Computed values

crystal	space group	theory	result
YAl2N3	Amm2	r2SCAN	electron effective mass 0.23 m_0
Au$_2$HPSe$_4$	P1	PBEsol	hole effective mass (harmonic mean over directions) 0.650 m_0
As2SSe2	R-3m	LDA	average volume per atom 20.8 A^3/atom
Sn$_2$ZrS$_4$Se$_2$	Cm	PET-MAD-S 1.6+D3(BJ) (machine-learned potential)	average volume per atom 24.2 A^3/atom